CaAg₂ (Imma), ε_biax = -3% in the (010) plane
functional: GGA-PBEsol
remark: without LO-TO splitting
highest zone-center phonon frequency: 188 cm-1

CrAs₂ (P6̄m2)
functional: BEEF-vdW
remark: without LO-TO splitting
highest zone-center phonon frequency: 325 cm-1